{"compound": "yttrium manganese sulfide (Y2MnS4)", "space_group": "Cmc21, no. 36", "method": "GAM", "remark": "not the ground state", "maximum site-projected spin moment [μB]": 4.467}
{"compound": "lanthanum manganese gallium sulfide (La3MnGaS7)", "space_group": "P63, no. 173", "method": "r2SCAN", "remark": "not the ground state", "maximum site-projected spin moment [μB]": 4.405}